At the r2SCAN+SOC level, the (100) surface plane of YPdAuAg [I-4m2, #119] (thickness t = 4.2 Å) (remark: doubtful: it includes the strain energy of another functional's geometry) shows an E_surf of 1.15 J/m^2.
According to HISS, the (100) surface of Co2Ni3Al2 [C2/m] (7.5 Å film) (remark: doubtful: the cells may be in different spin or electronic states, so their differences needn't come from the stated change) has a net magnetization of 0.75 Bohr magnetons per atom.
At the r²SCAN level, the (10-10) surface plane of Rb2LiTiCl6 [P-3m1, #164] (thickness t = 18.1 Å) shows an E_vac − E_VBM of 4.02 eV.
At the HSE level, PbCd5S3Se3 [Cm, #8] shows a unit-cell parameter a of 15.60 angstrom, a b lattice parameter of 4.319 angstrom and a unit cell dimension c of 10.40 angstrom.
According to MACE-MPA-0 (machine-learned potential), MgHfCuZn [F-43m, #216] has a longitudinal sound velocity vl (polycrystalline) of 4.553 km/s, a transverse wave speed cT in a polycrystalline solid of 2.616 km/s and a Debye temperature derived from elastic moduli of 338.9 K.
According to MGGAC, AgCuF3 [Pnma, #62] has a largest local spin magnetic moment μ_spin of 0.788 μ_B.
According to HSE, Ca3Sn2PbHg3O6Cl6 [Cm, #8] has a theoretical band gap Eg of 3.19 eV.
According to GGA-PBEsol, a neutral O interstitial in HfZr3NbN5 [R3m] (30-atom cell) has a N(E) within ~0.4 eV of EF of 0.304 states/eV per atom.
According to GGA-PBEsol, Rh2Co [P-3m1, #164] has a net magnetization of 0.60 Bohr magnetons per atom.
At the MACE-MPA-0 (machine-learned potential) level, the (100) surface plane of Ga3Al2N2P3 [I-4m2, #119] (thickness t = 7.2 Å) (remark: doubtful: the cells may differ in a second way, such as a distortion that only some of them made, so their differences needn't come from the stated change) shows an E_surf of 0.72 J/m^2.
At the HSE level, the (10-10) surface plane of Au3Cu [R-3m, #166] (thickness t = 8.2 Å) (remark: doubtful: it includes the strain energy of another functional's geometry) shows an E_surf of 1.02 J/m^2.
At the r²SCAN level, a slab model of the (10-10) surface of Fe3Al (thickness ≈ 9 Å, indexed as {10-10} in the underlying hexagonal cell, Mn substituted for the outermost Fe) shows a N(E) within ~0.2 eV of EF of 0.651 states/eV per atom, a spin polarization ratio near the Fermi energy of -36.16 % and a largest local spin magnetic moment μ_spin of 3.083 μ_B.
At the GGA-PBEsol level, the neutral point defect V_{Ti} in Sr3ScTi2O9 [P-3m1, #164] (30-atom supercell) shows a N(E) within ~0.4 eV of EF of 0.816 states/eV per atom.
At the PET-OMat-S (machine-learned potential) level, TiFeCuAl [F-43m, #216] shows a bulk elastic modulus of 132 GPa.
At the DFT-LDA level, Br substituting for S (3-fold site) in TlCuHfS3 [Cmcm] (1 in 18) (remark: doubtful) shows a theoretical width of the largest electronic gap close to EF of 0.853 eV.
At the WC level, the point defect Y_{Sr} in ordered Sr2Sb0.5As0.5 [P4/mmm, #123] (1/16 substitution) shows a N(E) within ~0.4 eV of EF of 0.862 states/eV per atom.
At the rVV10 level, the neutral point defect V_{Pb} (3-fold site) in PbZnS2 [P3m1, #156] (32-atom supercell) (remark: doubtful: the moment doesn't fit the electron count, so bands are partly filled on this k-mesh) shows a net spin magnetic moment per cell of 1.888 μ_B and a largest local spin magnetic moment μ_spin of 0.439 μ_B.
At the GGA-PBEsol level, a neutral Ti vacancy in Hf5ZrTi2N4 [P1] (36-atom cell) shows a N(E) within ~0.4 eV of EF of 0.528 states/eV per atom.
At the mBEEF level, the neutral point defect C_{i} in Ca2In8Ga [P4/mmm, #123] (vs. pure elements, 33 atoms/cell) (remark: doubtful: it includes the strain energy of another functional's geometry) shows a defect formation energy of 2.62 eV.
According to MACE-MPA-0 (machine-learned potential), MgPtIn4 [I4/mcm, #140] has a V/N of 22.5 Å^3/atom.
According to GGA-PBEsol, YTi2Ni9 [R-3m, #166] has a N(E) within ~0.4 eV of EF of 1.122 states/eV per atom, a G_VRH of 78.20 GPa, a Young's modulus E in the Hill approximation of 206.2 GPa, a second-order elastic constant C11 of 305.9 GPa, a second-order elastic constant C12 of 140.3 GPa and a second-order elastic constant C13 of 118.5 GPa.
According to TM, W substituting for Nb (site 1 of 2) in Nb4ZnAlC2 [P-6m2] (1 in 16) has a N(E) within ~0.4 eV of EF of 0.451 states/eV per atom.
According to r²SCAN, Sb substituting for Sn in HgSnSe [P3m1] (1 in 9) has a unit-cell parameter a of 4.212 angstrom, a unit cell dimension c of 5.542 angstrom, a doped-site bond distance d_avg, averaged over the 6 nearest neighbours of 3.198 angstrom and a relative change in volume per atom of -2.421 %.
At the r²SCAN level, the point defect Sn_{Al} in WFe2Al [P4/mmm, #123] (1/8 substitution) (remark: doubtful: the cells may be in different spin or electronic states, so their differences needn't come from the stated change) shows an energy of substitution of -1.35 eV.